First-principles data

[r²SCAN] tetragonal Al2ClF5 (No. 139) (remark: doubtful: the cell and its end members may not have kept one structure): energy of mixing from AlF3 and AlCl3 in the Pm-3m structure = 84.95 meV/atom